First-principles data

| Formula | System | Functional | Remark | V 2p CLS vs. substitutional vanadium (V) on the Si site in charge state +1 [eV] |
|---|---|---|---|---|
| 4H-silicon carbide | fluorine in an interstitial position next to vanadium replacing silicon, 4H polytype, charge 0, on the Si site with 4 C at 1.89 to 1.90 Å, atom: V with 1 F at 1.90 Å and 4 C at 1.94 to 1.99 Å, part of the defect | PBEsol ΔSCF on r²SCAN geometries | such values missed their lab check, which had only other elements; less sure, as charge may have moved towards the hole | -0.30 |